{"formula": "Y6SnP2Se3", "sg": "C2/m, no. 12", "xc": "r²SCAN", "wavelength of the reflectance dip [nm]": 480, "minimum reflectance of the dip [%]": 27}
{"formula": "RbIn2Sn2Cl7", "sg": "Imm2", "xc": "r²SCAN + SOC", "spin-orbit-induced spin splitting in the valence band [meV]": 13, "SOC-induced conduction-band spin splitting [meV]": 200}
{"formula": "Sr4CaAu2O8", "sg": "I4/mmm", "xc": "r²SCAN", "effective hole mass parallel to the ab plane [m0]": 1.4, "mh* along c [m0]": 3.4}
{"formula": "NdRhSn", "sg": "P-62m", "xc": "r²SCAN", "interband contribution to ε2 at 3 eV": 17, "interband contribution to ε2 at 5 eV": 9.4}
{"formula": "ScZrCoRu", "sg": "P4mm", "xc": "r²SCAN", "NN Zr–Co separation [Å]": 2.76, "NN Zr–Ru separation [Å]": 2.77, "NN Sc–Co separation [Å]": 2.79}
{"formula": "Sc2NiPdC", "sg": "P4/mmm, no. 123", "xc": "r²SCAN", "unscreened free-electron (Drude) plasma energy [eV]": 3.41, "minimum unscreened plasma energy over polarizations [eV]": 3.11, "lowest plasmon energy [eV]": 8.19, "negative of the ratio of the real to the imaginary part of the permittivity at 633 nm": 0.07, "solar absorptance αs (opaque) [%]": 45, "luminous transmittance of a 10 nm thick film [%]": 32}
{"formula": "V3Al2", "sg": "C2/c, no. 15", "xc": "r²SCAN", "electron occupation of the 3d subshell per vanadium atom": 4.0, "V 3d-band center vs. EF (occupied states) [eV]": -1.64, "electron occupation of the 3p subshell per aluminum atom": 2.4, "Al 3p-band center vs. EF (occupied states) [eV]": -3.35}
{"formula": "YIr2GaSi", "sg": "P4/nmm, no. 129", "xc": "r²SCAN", "spectral reflectance R(λ) at 450 nm [%]": 53, "spectral reflectance R(λ) at 550 nm [%]": 44, "spectral reflectance R(λ) at 633 nm [%]": 53, "spectral reflectance R(λ) at 650 nm [%]": 54}
{"formula": "Zr2Pt2SnGe", "sg": "Pm, no. 6", "xc": "r²SCAN", "energy separation ΔE to the next valence band [eV]": 0.00}
{"formula": "C6H16Cl4N2Pb", "sg": "P21/c, no. 14", "xc": "r²SCAN+rVV10", "mean Bader charge on nitrogen atoms [e]": -1.15, "mean Bader charge on hydrogen atoms [e]": 0.23, "mean Bader charge on lead atoms [e]": 1.32, "mean Bader charge on carbon atoms [e]": 0.04, "mean Bader charge on chlorine atoms [e]": -0.72}
{"formula": "YNi4B", "sg": "P6/mmm, no. 191", "xc": "r²SCAN", "11 component of the elastic stiffness tensor in Voigt notation [GPa]": 283, "12 component of the elastic stiffness tensor in Voigt notation [GPa]": 109, "13 component of the elastic stiffness tensor in Voigt notation [GPa]": 117, "33 component of the elastic stiffness tensor in Voigt notation [GPa]": 322, "44 component of the elastic stiffness tensor in Voigt notation [GPa]": 74.9}
{"formula": "Cs3Fe2Cl9", "sg": "P63/mmc, no. 194", "xc": "r²SCAN+U+rVV10", "band gap pressure coefficient [meV/GPa]": -60.8, "theoretical dE_g/d ln V [eV]": 1.02, "theoretical change in the smallest direct energy gap per unit volumetric strain [eV]": 1.02, "fractional change in magnetic moment per fractional change in volume": 0.02, "bulk modulus [GPa]": 16.7}